Pt(111)/wz-AlN(0001)/Pt(111) heterostructure under short-circuit conditions, 8 cation planes thick, fcc Pt strained to fit the film, abrupt single-domain model, with 1/3 N removed for each outermost cation at its top interface, polarized toward the top interface, planes counted from the interface that the polarization points away from | r2SCAN+rVV10 (remark: not checked against measurements; an electrode reconstructed) | layer-projected DOS at the Fermi energy, cation layer 7: 0.010 per eV per cation | layer-projected DOS at the Fermi energy, cation layer 8: 0.026 per eV per cation
t-PbZr0.5Ti0.5O3(001) (space group P4mm) between Rh-terminated RhAl(001) electrodes in short circuit, 17 cation planes thick, ending in (Zr,Ti)O2, ordered alloy, CsCl-type RhAl strained to fit the film, abrupt single-domain model, planes counted from the interface that the polarization points away from | r2SCAN+rVV10 (remark: not checked against measurements; the electrode is strained by up to 5.2%) | layer-projected DOS at the Fermi energy, cation layer 7: 2e-06 per eV per cation | layer-projected DOS at the Fermi energy, cation layer 8: 2.9e-07 per eV per cation | layer-projected DOS at the Fermi energy, cation layer 9: 9.3e-07 per eV per cation | layer-projected DOS at the Fermi energy, cation layer 10: 2.3e-06 per eV per cation | layer-projected DOS at the Fermi energy, cation layer 11: 1.4e-05 per eV per cation | layer-projected DOS at the Fermi energy, cation layer 12: 3.9e-05 per eV per cation
Pt(111)/wz-Al0.67Sc0.33N(0001)/Pt(111) heterostructure under short-circuit conditions, 8 cation planes thick, ordered alloy with zigzag chains of the rarer cation, fcc Pt strained to fit the film, abrupt single-domain model, with 1 N removed and 1 O added for each outermost cation at its top interface, polarized away from the top interface, planes counted from the interface that the polarization points away from | r2SCAN+rVV10 (remark: not checked against measurements) | layer-projected DOS at the Fermi energy, cation layer 7: 0.012 per eV per cation | layer-projected DOS at the Fermi energy, cation layer 8: 0.021 per eV per cation
Al(001) top electrode / P4mm PbTiO3(001) / SrO-terminated SrRuO3(001) bottom electrode stack under short-circuit conditions, 17 cation planes thick, ending in TiO2, cubic perovskite SrRuO3 and fcc Al strained to fit the film, abrupt single-domain model, polarized away from the top interface, reached by spontaneous reversal from the opposite polarity, planes counted from the interface that the polarization points away from | r2SCAN+rVV10 (remark: not checked against measurements; an electrode reconstructed) | layer-projected DOS at the Fermi energy, cation layer 7: 0.24 per eV per cation | layer-projected DOS at the Fermi energy, cation layer 8: 0.0024 per eV per cation | layer-projected DOS at the Fermi energy, cation layer 9: 0.22 per eV per cation | layer-projected DOS at the Fermi energy, cation layer 10: 0.0027 per eV per cation | layer-projected DOS at the Fermi energy, cation layer 11: 0.26 per eV per cation | layer-projected DOS at the Fermi energy, cation layer 12: 0.0038 per eV per cation
PbZr0.5Ti0.5O3(001) slab in the tetragonal P4mm phase between two O-terminated IrO2(101) contacts held at equal potential, 11 cation planes thick, ending in PbO, ordered alloy, rutile IrO2 strained to fit the film, single domain, planes counted from the interface that the polarization points away from | r2SCAN+rVV10 (remark: not checked against measurements; the electrode is strained by up to 5.9%; an interface reacted) | layer-projected DOS at the Fermi energy, cation layer 7: 6.1e-05 per eV per cation | layer-projected DOS at the Fermi energy, cation layer 8: 0.00044 per eV per cation | layer-projected DOS at the Fermi energy, cation layer 9: 0.0024 per eV per cation | layer-projected DOS at the Fermi energy, cation layer 10: 0.010 per eV per cation | layer-projected DOS at the Fermi energy, cation layer 11: 0.12 per eV per cation
shorted FeCAP made of (001)-oriented Pca21 Hf0.5Zr0.5O2 and W(110) electrodes, 8 cation planes thick, ordered alloy, bcc W strained to fit the film, abrupt single-domain model, polarization counted from cubic fluorite, polarized from bottom to top, with one added O atom in the top electrode, one per 79 Å², neutral cell, planes counted from the interface that the polarization points away from | r2SCAN+rVV10 (remark: not checked against measurements) | layer-projected DOS at the Fermi energy, cation layer 7: 0.0060 per eV per cation | layer-projected DOS at the Fermi energy, cation layer 8: 0.18 per eV per cation
shorted FeCAP made of (001)-oriented Pca21 HfO2 and Mo(110) electrodes, 8 cation planes thick, bcc Mo strained to fit the film, abrupt single-domain model, polarization counted from cubic fluorite, with 1/2 O removed for each outermost cation at its top interface, polarized toward the top interface, planes counted from the interface that the polarization points away from | r2SCAN+rVV10 (remark: not checked against measurements) | layer-projected DOS at the Fermi energy, cation layer 7: 0.023 per eV per cation | layer-projected DOS at the Fermi energy, cation layer 8: 0.30 per eV per cation
Pd(001)/wz-Al0.67Sc0.33N(0001)/Pd(001) heterostructure under short-circuit conditions, thickness 8 cation layers, zigzag-chain ordering of the minority cation, fcc-Pd strained to the film's in-plane lattice, single domain, abrupt interfaces, P pointing from the first layer to the last | r2SCAN+rVV10 (remark: not checked against measurements; the electrode is strained by up to 6.7%; an electrode reconstructed) | layer-projected DOS at the Fermi energy, cation layer 7: 0.010 per eV per cation | layer-projected DOS at the Fermi energy, cation layer 8: 0.020 per eV per cation